the manganese zinc carbide Mn<sub>4</sub>ZnC<sub>2</sub> (space group Pnma, No. 62) (compare: mixture) was studied in BEEF-vdW, where its BEEF-vdW formation energy equals -0.015 eV/atom, its standard deviation σ<sub>BEEF</sub> of the formation energy E<sub>f</sub> equals 0.106 eV/atom, its spread of ΔE = E − E(competing-phase mixture) equals 24 meV/atom and its fraction of the ensemble in which it is lower in energy than the mixture of competing phases equals 11 %. Within HSE, Ba<sub>3</sub>Te<sub>2</sub>O<sub>9</sub> (space group P6<sub>3</sub>/mmc, No. 194) is found to have a computed band gap E<sub>g</sub> of 4.70 eV. Within r2SCAN+U+rVV10, the (100) facet of MnH4P2O6 (space group C2/c) is found to have a valence band maximum below the vacuum level of 6.40 eV. The (114) surface plane of intermetallic Au<sub>7</sub>Zn (space group I4/mmm, No. 139) (slab: large) was studied in r²SCAN, where its r²SCAN ΔE<sub>ads</sub>(H) equals 0.14 eV, its r²SCAN ΔE<sub>ads</sub>(O) equals 1.34 eV and its E<sub>ads</sub>(H) − E<sub>ads</sub>(O) (r2SCAN) equals -1.19 eV. Within HSE06+D3, Li<sub>2</sub>GaAlTe<sub>2</sub>Se<sub>2</sub> (space group Pc, No. 7) is found to have a computed smallest direct band-gap energy E<sub>g</sub>,dir of 3.01 eV, a computed E<sub>g</sub> (with SOC) of 2.69 eV, a mass density of 4.38 g/cm^3 and a ΔE vs. competing phases of 36 meV/atom. Bi<sub>2</sub>SiO<sub>4</sub>(SO<sub>4</sub>) (space group I-4, No. 82) was studied in r2SCAN+rVV10, where its volume per atom equals 11.8 Å³ per atom. Ce3HfO8 (space group C2/c) was studied in HSE, where its computed band gap E<sub>g</sub> equals 3.42 eV. Within r²SCAN, the lanthanum hafnium tantalum oxide LaHfTaO<sub>6</sub> (space group P312, No. 149) (remark: without LO-TO splitting) is found to have a highest optical phonon frequency at Γ of 740 cm⁻¹.